DFT results

* rhombohedral Mn3Fe4 (space group R-3m): MEAM (force field) volume 12.0 Å³/atom
* trigonal Ag2In3 (space group P-3m1): PET-OMat-S (machine-learned potential) volume 24.0 Å³/atom
* tetragonal ordered AlAs0.5P0.5 (space group P-4m2): DFT-PBE volume 22.1 Å³/atom
* cubic ordered Al0.25Ga0.75N (space group P-43m): SevenNet-l3i5+D3(BJ) (machine-learned potential) volume 11.2 Å³/atom